First-principles data

r2SCAN+rVV10 predicts that diffusion of the Si vacancy along the coincidence interface of Si-terminated CoSi2(111) with two sheets of graphene (matched at 3:7 surface cells, rotated by 10.9°, graphene strained by 0.1% and 0.1%) (remark: the same calculation in r2SCAN missed its lab check; an idealized interface) has a point-defect segregation energy from bulk CoSi₂ (negative if exothermic) of -0.95 eV.